Ir1 Pd1 Si2 [P4/mmm]
functional: PET-OMat-S (machine-learned potential)
remark: without LO-TO splitting
top optical phonon: 352 cm-1